Calculated properties

r²SCAN+rVV10 run on a free-standing (111) film of 2 cation layers cut from polar orthorhombic (Pca21) ZrO2, polar axis c, with 4 × (O replaced by 2 F) on each face per 46 Å² cell, faces named by its polarization as cut (remark: not checked against measurements; the film left that phase as it relaxed, and what it became depends on the search; the phase may yet survive in DFT) finished: percentage change from bulk in the separation of cation layers 1 and 2 (labelled from the positively polarised face) = 24.8 %
HSE06 on r²SCAN geometries run on amorphous In-Ga oxide (In:Ga = 2:1), Ga atom (neighbours O at 1.81, 1.86 and 1.87 Å; nearest metal Ga at 3.12 Å; 1.83 Å from the defect) with the most spin in its sphere at an O vacancy (charge +1; the missing O was bonded to 2 In and 1 Ga; nearest metals Ga at 1.8 Å, In at 2.2 Å, In at 2.6 Å, In at 3.2 Å and In at 3.4 Å) (remark: not checked against measurements; a learned potential made the glass; it may ionize in a larger cell; this method's Ga and In couplings were 30 to 70% too small in two measured radicals; the isotropic part lacks core polarization; this form is never the stable one in HSE06) finished: ⁶⁹Ga isotropic HFC constant = 1356 MHz, smallest-magnitude ⁶⁹Ga A-tensor principal value = 1297 MHz, gallium-69 principal hyperfine parameter A of intermediate magnitude = 1301 MHz, ⁶⁹Ga hyperfine coupling A_zz (largest-magnitude principal value) = 1471 MHz